Simulation summary

At the r2SCAN level, the (N_i–Vac_Al) defect complex in AlHf (Cmcm) (in a hole beside the vacant site) (remark: not checked against measurements; a lower pair with a displaced host atom isn't counted) shows a formation energy relative to the most stable N site in the extreme Hf-rich limit, where a native defect has zero formation energy of 0.86 eV, a formation energy relative to the most stable N site in the extreme Al-rich limit, where a native defect has zero formation energy of 2.19 eV and a ΔEf relative to the most stable N site (midpoint chemical potentials) of 1.53 eV.

At the PBEsol level, the (N_i–Vac_Al) defect complex in Mo3Al8 (C2/m) (Al vacancy at the 4i site, nearest neighbor Mo at 2.55 Å, β = 101°) (remark: not checked against measurements) shows a formation energy relative to the most stable N site in the extreme Al-rich limit, where a native defect has zero formation energy of 1.61 eV, a formation energy relative to the most stable N site in the extreme Mo-rich limit, where a native defect has zero formation energy of 0.65 eV and a ΔEf relative to the most stable N site (midpoint chemical potentials) of 1.11 eV.

At the PBEsol level, the (N_i–Vac_Ni) defect complex in NiAl3 (Pnma) (remark: not checked against measurements; a lower pair with a displaced host atom isn't counted) shows a formation energy relative to the most stable N site in the extreme Al-rich limit, where a native defect has zero formation energy of 0.00 eV, a formation energy relative to the most stable N site in the extreme Ni-rich limit, where a native defect has zero formation energy of 1.11 eV and a ΔEf relative to the most stable N site (midpoint chemical potentials) of 0.19 eV.

According to RPBE, the (N_i–Vac_Al) defect complex in WAl5 (P6322) (V_Al on Wyckoff 6g) (remark: not checked against measurements; probably only metastable against splitting into two defects) has a formation energy relative to the most stable N site in the extreme Al-rich limit, where a native defect has zero formation energy of 1.88 eV, a formation energy relative to the most stable N site in the extreme W-rich limit, where a native defect has zero formation energy of 1.40 eV and a ΔEf relative to the most stable N site (midpoint chemical potentials) of 1.64 eV.

At the r2SCAN level, the (N_i–Vac_Al) defect complex in MoAl5 (R-3c) (Al vacancy at Wyckoff 18e) (remark: not checked against measurements; probably only metastable against splitting into two defects) shows a formation energy relative to the most stable N site in the extreme Al-rich limit, where a native defect has zero formation energy of 1.54 eV, a formation energy relative to the most stable N site in the extreme Mo-rich limit, where a native defect has zero formation energy of 0.99 eV and a ΔEf relative to the most stable N site (midpoint chemical potentials) of 1.27 eV.